Simulation summary

TiPd5Zn [P4/mmm] was studied in GGA-PBEsol, where its V/N equals 15.1 Å³ per atom.